C15 TaV2 (Fd-3m), Sc substituting for V, 1 in 16 / r²SCAN+SOC / electronic DOS in a window of about ±0.4 eV centered on the Fermi energy 1.250 states/eV per atom